[r2SCAN] substitutional magnesium (Mg_In) with additional hydrogen near the a-Al2O3/a-In3GaZn2O8 heterointerface, a-In3GaZn2O8 side of interface 1, d = 2.4 Å (remark: one site in one model; shallow levels aren't counted): stable charge state at the VBM of amorphous In3GaZn2O8 = 2 e, stable charge state with the Fermi level at the conduction band minimum of a-In3GaZn2O8 = 0.00 e
[r2SCAN + Boltzmann transport with a constant mean free path] rock-salt YSb (Fm-3m), r2SCAN structure (remark: this method missed its lab check; without dispersion, so weakly bound layers or chains may lie too far apart; the mean Hall coefficient's sign depends on the scattering that is assumed; the bands' parts of the mean Hall coefficient nearly cancel, so unequal scattering could change even its sign): ordinary low-field Hall coefficient RH at 295 K (negative for electrons) = -11.1 ×10⁻¹⁰ m³/C